We ran r2SCAN with HSE06 band edges on indium at the lanthanum position in A-type La2O3 (remark: a further charge may be stable; the carriers may be the host's own; a charge may not be stable) and found that its most positive stable charge state is 2 e.

When palladium at the yttrium position in rhombohedral FOY is calculated with r²SCAN (remark: the spin is unsure), the Pd local moment for q = 0 (PAW sphere) is 0.56 μB and the Pd local moment for q = -2 (PAW sphere) is 0.74 μB.

We ran harmonic transition-state theory on optB88-vdW//rev-vdW-DF2 on SiH(CH3)3(ads) → SiH(CH3)2(ads) + CH3(ads) on Cl-covered Mo(110), initial Cl coverage 8.0 atoms nm⁻² (cell cross-section 1.12 nm^2) (remark: the same calculation in rev-vdW-DF2 missed its lab check on clean surfaces' barriers; the barrier may be too high, as the path starts above the reactants' lowest state; the layer rearranges into a higher form than its reference, and a lower one may exist; may be too fast, as any rise to the separated fragments isn't counted) and found that its log10 k_fwd (s⁻¹) at 200 °C is -17.0, its log10 k_fwd (s⁻¹) at 300 °C is -12.3, its log10 k_fwd (s⁻¹) at 400 °C is -8.9 and its log10 γ (reaction probability per gas-phase collision with the surface, no blocking by the layer, 300 °C) is -24.1.

We ran LAK with a full core hole on r2SCAN geometries on an O atom (neighbours Ga at 2.04 Å (which has 5 O), In at 2.14 Å (5 O), Zn at 2.18 Å (4 O), In at 2.29 Å (6 O); 2.96 Å from the defect) at an O vacancy (charge +2; the missing O was bonded to 4 In; nearest metals In at 2.2 Å, In at 2.6 Å, In at 2.7 Å, In at 3.1 Å and In at 3.6 Å) in amorphous In-Ga-Zn-O (In:Ga:Zn = 3:1:1) (spectral broadening 1 eV, measured ZnO peak used as the energy calibration standard) (remark: not checked against measurements; a learned potential made the glass) and found that its absolute height of the 1st of 3 peaks in the oxygen K-edge absorption spectrum is 1.24 Mb, its O K-edge XANES peak height (absolute cross section, 2nd of 3 peaks) is 0.71 Mb and its O K-edge absorption cross section at the 3rd of 3 peaks is 0.33 Mb.

When ZrCp(NMe2)3 adsorbed on hydroxylated monoclinic HfO2(001), with 7.6 bridging OH per nm² (coverage 0.95 per nm², intact) is calculated with r2SCAN+rVV10 (remark: at best metastable, as a reacted form is lower in r2SCAN+rVV10), the substrate deformation energy E_def,sub is 1.16 eV, the E(adsorbate in adsorbed geometry) − E(relaxed free adsorbate) is 2.48 eV, the interaction energy between the deformed adsorbate and the deformed surface is -5.00 eV and the nonlocal dispersion contribution to the adsorption energy is -1.17 eV.

When the reaction Al-N + H2S → Al-SH + H-N of one molecule with one Al-N bond in amorphous AlN (at one 1.84 Å bond picked for a low transition state, with the attacked Al bonded to 4 N, and the leaving N to 4 Al at angles of 87°, 119° and 125° to the bond) is calculated with PBE0-D3(BJ) on r2SCAN+rVV10 geometries (remark: barely checked against measurements; a learned potential made the glass; other bonds change too; probably about 0.2 eV too low, to judge by coupled cluster on molecules; the search is unsure in glasses with a metal; the attacked bond doesn't fully break), the transition state energy E_TS (referenced to the free gas and pristine glass) is 1.46 eV and the E_TS − E(lowest state of the molecule beside the bond) is 0.68 eV.

When a pair made of nitrogen at the oxygen position and zinc at the gallium position in β-Ga2O3 (charge 0, on the O site with 3 Ga at 1.84 to 1.94 Å and the Ga site with 4 O at 1.84 to 1.87 Å, atom: Zn with 3 O at 1.90 to 1.97 Å and 1 N at 2.00 Å, part of the defect) is calculated with r2SCAN ΔSCF (remark: such values missed their lab check, which had only other elements), the Zn 2p core-level binding energy shift relative to substitutional Zn on the Ga site in charge state -1 is 0.52 eV, the initial-state contribution to the Zn 2p core-level shift relative to substitutional Zn on the Ga site in charge state -1 is 1.10 eV and the final-state relaxation contribution to the Zn 2p BE shift (reference: Zn on the Ga sublattice at charge -1) is -0.58 eV.

When a pair made of a substitutional gold impurity and a substitutional sulfur impurity in Si (charge +1, spin 1, about C3v symmetry, nucleus: Si with 4 Si at 2.35 to 2.36 Å, 7.7 Å from the atom with the most spin, mean of 6 alike) is calculated with DD-PBE0 on HSE06 geometries (remark: the ground state is unsure), the atomic spin population (Voronoi partitioning) is 0.016 electrons.

When the phosphorus recoil atom in GaP (F-43m, cubic) (single 17.2 eV recoil along [0.17 -1 0.01] in a 144-atom cell at 0 K, 4-fold Ga coordination, launched 48° from the vector to a bonded neighbour, initial line of flight passing 1.6 Å from the Ga atom 4.2 Å ahead) is calculated with PBEsol on r2SCAN geometries (remark: not checked against measurements), the maximum potential energy along the trajectory relative to the perfect crystal is 11.71 eV.

When atomic F adsorbate on Si-terminated Mo3Si(110) with a preadsorbed F density of 14.8 per nm² (cell cross-section 1.35 nm^2) is calculated with rev-vdW-DF2 (remark: this method missed its lab check on clean surfaces; the surface itself rearranges; the layer has a lower arrangement that the search missed; may include a further rebuilding of the surface), the adsorption energy E_ads (negative = bound) is -4.62 eV.

We ran r2SCAN+rVV10 on the band of the Si-O stretch of OH bonded to Si (2 modes per cell) at the reacting site before the step O-H* + (O)2Hf(NEtMe)2* → (O)3Hf(NEtMe)* + HNEtMe (earlier: Hf(NEtMe)4 binds at O-H and loses NEtMe as HNEtMe, then the grafted group loses NEtMe as HNEtMe to another O-H) on amorphous SiO2 surface carrying 4.1 × 10¹⁴ OH/cm² (supercell cross-section 1.5 nm²) (remark: not checked against measurements; one small patch, and a learned potential made the glass) and found that its IR band intensity per simulation cell (electric field along the surface normal) is 42 km/mol.

When near-interfacial O_i defect in an a-HfO2/a-In2O3 stack (1.1 Å into the amorphous In2O3 from interface 2, bonded to 2 In + 1 O at charge +2, bonded to 1 Hf + 3 In at charge -2) is calculated with r²SCAN (remark: one site in one model; a metastable level in HSE06; the glass itself may hold the carrier; includes a wider rearrangement of the stack; the defect moves or rebonds away from this site; not converged with the cell's size; its depth differs with its charge; the same calculation in HSE06 missed its lab check), the thermodynamic charge-state transition energy (+1/0) measured from the valence band top of amorphous In2O3 is 0.19 eV.

When a pair made of iron at the gallium position and magnesium at the gallium position in GaN (charge 0, spin 2, about Cs symmetry, nucleus: Ga with 4 N at 1.94 to 1.96 Å, 3.21 Å from the atom with the most spin, mean of 2 alike) is calculated with DD-PBE0 on HSE06 geometries (remark: the isotropic part lacks core polarization), the ⁶⁹Ga isotropic hyperfine coupling is 10.4 MHz and the dipolar hyperfine coupling T(⁶⁹Ga) (A∥ = A_iso + 2T) is 1.45 MHz.

We ran ωB97M-V//ωB97X-D3(BJ) on the gas-phase dissociative ionization e⁻ + NiMe2(cod) → NiMe(cod) + CH3⁺ + 2 e⁻ (cod: 1,5-cyclooctadiene) (remark: not checked against measurements) and found that its thermochemical threshold at 0 K is 11.47 eV.

We ran r2SCAN+rVV10 on r2SCAN geometries on an extra Rh atom in amorphous SiO2 with one OH group to six Si (mean over cells' lowest sites) (remark: not checked against measurements; the glass is a bond-switching model; inside a band) and found that its (3+/2+) charge transition level above the VBM is -1.12 eV.

When the Ti_Ru-N_i pair in Ru (P6_3/mmc, hexagonal) (supercell of 96 sites, pair distance 3.36 Å, 3 shared host neighbours, N with 6 neighbouring Ru) is calculated with r²SCAN, the d_min(N-Ru) is 2.00 Å.

We ran HISS on calcium at the indium position in bixbyite In2O3 (Ia-3, cubic) (on In bonded to 6 O at 2.18 Å on average, magnetization 1 μB per cell at charge 0 and 0 μB per cell at charge -1) (remark: the same atoms are lower as another defect) and found that its generalised configuration coordinate offset ΔQ between the 0 and -1 charge states is 3.56 amu^½ Å and its maximum ionic displacement between the 0 and -1 charge states is 0.28 Å.

When a pair made of silver at the zinc position and a zinc vacancy defect in OZn (total spin moment of 1 μB in the 0 charge state and 0 μB in the -1 charge state) is calculated with HSE06, the generalised configuration coordinate offset ΔQ between the 0 and -1 charge states is 2.41 amu^½ Å and the maximum ionic displacement between the 0 and -1 charge states is 0.14 Å.

When the band of the bend of CH bonded to two C and Ru (mixed with the C-C stretch of CH bonded to two C and Ru; the highest in wavenumber of 4 such; 2 modes per cell) at the reacting site after the step N-H* + RuCp2 → N-Ru(C5H5)* + CpH on β-Si3N4(0001) with 6.0 NH2 and 6.0 NH per nm² (1.5 nm² cell) is calculated with rev-vdW-DF2 (remark: not checked against measurements; the product may have lower forms), the IR band intensity per simulation cell (electric field along the surface normal) is 0.7 km/mol.

When a bilayer of GaSe-type GaInS2 (S-In-Ga-S from the bottom) on ZrS2 sliding from AbC AccA to AbC BaaB stacking (atomic planes listed from the bottom, A/B/C for anions, layers strained to share one in-plane unit cell) is calculated with LDA (remark: not checked against measurements), the lattice parameter is 3.634 Å, the change in electrostatic potential difference across the slab (vacuum above minus vacuum below) is -64.5 mV, the out-of-plane 2D switchable polarisation (magnitude of ΔP_z/2) is 0.286 pC/m, the sliding energy barrier per cell from AbC AccA stacking is 24.61 meV per unit cell, the sliding barrier per area out of AbC AccA stacking is 2.152 meV/Å^2 and the sliding barrier per unit cell out of AbC BaaB stacking is 3.50 meV per unit cell.

We ran ωB97X-D3(BJ) on gaseous MoH(CH2CHCH2)CpCl(CO) (remark: a species has a lower, rearranged form) and found that its permanent dipole moment is 5.14 D.

We ran HSE06 on rhodium at the barium position in tetragonal BaO3Ti (P4mm, tetragonal) (remark: the perfect host is probably unstable at 0 K; less sure for a partly filled d or f shell; the host's gap is unsure) and found that its (2+/+) charge transition level above the VBM is 0.69 eV, its (2+/+) charge transition level below the CBM is 2.65 eV, its (+/0) charge transition level above the VBM is 1.86 eV, its (+/0) charge transition level below the CBM is 1.49 eV, its (0/-) charge transition level above the VBM is 2.52 eV and its (0/-) charge transition level below the CBM is 0.83 eV.

When a shorted FeCAP made of (111)-oriented Pca21 HfO2 and Ru(0001) electrodes (6 cation planes thick, hcp Ru strained to fit the film, abrupt single-domain model, polarization counted from cubic fluorite, with 1/2 O added for each outermost cation at its top interface, polarized away from the top interface) is calculated with r2SCAN+rVV10 (remark: not checked against measurements), the out-of-plane electric field E_z inside the film (negative if antiparallel to P) is -2.3 MV/cm.

When an Al atom (in C4H10AlO; bonded to O and C, and to 2 O of the surface) of the adsorbed product of the step O-H* + AlMe2(OiPr) → O-AlMe(OiPr)* + CH4 on OH- and H-passivated Ge(100)-2×1 (one of each per dimer, OH lining one side of the row and H the other) (coverage 0.78 × 10¹⁴ cm⁻²) is calculated with r2SCAN ΔSCF on r2SCAN+rVV10 geometries (remark: not checked against measurements; the product may have lower forms), the shift in aluminum 2p3/2 binding energy from that of aluminum bonded to O and 2 C in dimethylaluminium isopropoxide vapour is -1.60 eV, the initial-state part of the Al 2p3/2 shift (relative to Al bonded to O and 2 C in gaseous AlMe2(OiPr)) is -0.12 eV and the final-state relaxation contribution to the Al 2p3/2 core-level shift, referenced to Al bonded to O and 2 C in the free AlMe2(OiPr) molecule is -1.48 eV.

We ran r²SCAN on Ti substituting for Ni at the Σ9 (221)[1-10] symmetric tilt grain boundary in CsCl-type NiAl (1.35 solute atoms per nm²) (remark: a lower structure may exist) and found that its closest Ti-Ni approach is 2.47 Å, its closest Ti-Al approach is 2.58 Å, its Bader partial charge on the Ti solute is 1.05 e and its increase in normal expansion over the pure, solute-free grain boundary is 0.10 Å.

When a C atom (bonded to H and 2 C; one of 3 alike) of intact adsorbed MgCp2 on amorphous Al2O3 with 7.2 F per nm² (coverage 0.90 per nm²) is calculated with HSE06 ΔSCF on r2SCAN+rVV10 geometries (remark: its lab check passed, but had no case like this; one small patch, and a learned potential made the glass; the surface is metastable, as it has a lower form; partly dissociated, with a bond stretched by over 18%; a bond of the surface opens), the C 1s BE (vs. E_vac of the adsorbate-free surface, one-point calibration to experiment) is 290.82 eV.

When the third transition state in the aqueous cleavage of the Si-O bond of Si(CH3)(OH)2-OSiH3 (a cluster model of a low-k organosilicate) by H2O2 (keeping its O-O bond) (3 further explicit waters, etchant at 1 mol/L, associative path; at this point: Si-O breaks) is calculated with B3LYP-D4/C-PCM, the d(Si–O) for the bond to the leaving group is 2.334 Å and the abs(ν_imag) is 107 cm-1.

When Ge–Si bond oxidation in GeH2(SiH3)-SiH3 (SiGe cluster model) by aqueous H2O2 (1 M etchant, +6 explicit H2O, multi-step oxidation) is calculated with LC-ωPBE-D3(BJ)/SMD//B3LYP-D4 (remark: this method missed its lab check; a lower path may exist; ωB97M-V's barriers for Ge and SiGe are far above those from measured etch rates), the free energy of activation ΔG_act (25 °C, max. rise from reactants or any prior minimum) is 149.9 kJ/mol and the lg(k/s⁻¹) per bond from Eyring theory at 25 °C and c(etchant) = 1 mol/L is -13.5.

We ran rev-vdW-DF2 on r2SCAN+rVV10 geometries on one Ne atom in amorphous ZnSnO3 (remark: not checked against measurements; a learned potential made the glass; in some cells the energy may include a settling of the glass, or a lower site may be missing) and found that its dissolution energy at the most favourable site (referenced to the free gas, negative for binding, 3-cell median) is 0.70 eV.

When platinum at the silicon position in 3C-CSi (F-43m, cubic) (total spin moment of 0 μB in the +2 charge state and 1 μB in the +1 charge state) is calculated with r²SCAN (remark: the same atoms are lower as another defect; the carrier changes its orbital on the way; such barriers missed their lab check, and real ones can be far lower), the electron capture barrier from Marcus theory (initial charge state +2) is 1.05 eV, the height of the crossing point above the initial-state minimum in the configuration coordinate diagram, hole capture at q = +1 is 0.04 eV and the Marcus hole-capture barrier, q = +1 is 0.03 eV.

We ran HSE06 on r2SCAN geometries on H-free amorphous silicon oxycarbide (9% C) with one extra Ge atom (most stable site in each amorphous cell, cell-averaged) (remark: not checked against measurements; the glass is a bond-switching model; a charge between them is left out, as it didn't stay on the guest) and found that its (2+/0) charge transition level above the VBM is 2.59 eV.

When the reaction HCOOH* → HCOO* + H* on Ir(111) precovered with 1.9 (Cp) per nm² (1.61 nm² cell) is calculated with harmonic transition-state theory on RPBE//rev-vdW-DF2 (remark: the layer has a lower arrangement that the search missed; any barrier to entering the layer is left out), the log10 γ (reaction probability per gas-phase collision with the surface, no blocking by the layer, 300 °C) is -6.8.